Simulation summary

r2SCAN run on a-InGaZnO4 cooled at a rate of 270 × 10¹² K/s, Zn atom (bonded to 4 O; 3.75 Å from the defect) at an O vacancy holding two H (charge +2; as one H on metal and a hydroxyl; the missing O was bonded to 2 In and 1 Ga; nearest metals Ga at 1.8 Å, In at 2.4 Å, Zn at 2.9 Å, In at 3.0 Å and In at 3.7 Å) (remark: such values missed their lab check; a learned potential made the glass) finished: ⁶⁷Zn NQCC (C_Q) = -12.6 MHz, quadrupolar asymmetry = 0.83